Nb₆Si₅ [Ibam, no. 72]
functional: r2SCAN
optical absorption per unit volume of a small spherical particle in water between 400 and 700 nm: 12 μm²/μm³
optical absorption per unit volume of a small spherical particle in water between 700 and 1350 nm: 5.0 μm²/μm³